First-principles data

| Compound | Space group | System | Theory | Remark | Result |
|---|---|---|---|---|---|
| AsBiSeZn | R3m, rhombohedral | in the ZnInAsSe lattice | HSE06 | - | computed minimum direct band gap 1.028 eV |
| InIrMgZr | F$\bar{4}$3m, cubic | +3% biaxial strain parallel to (001), zero out-of-plane strain | optB88-vdW | - | computed bandgap energy 0.51 eV |
| SSe$_{2}$Sr$_{3}$ | Immm, orthorhombic | - | r2SCAN | - | hole effective mass (harmonic mean over directions) 0.501 m₀ |
| Ba$_{3}$Bi$_{4}$Cu$_{2}$Mg$_{2}$ | P$\bar{3}$m1, trigonal | - | PET-MAD-S 1.6 (machine-learned potential) | without LO-TO splitting | highest-frequency Γ mode without LO–TO splitting 248 cm⁻¹ |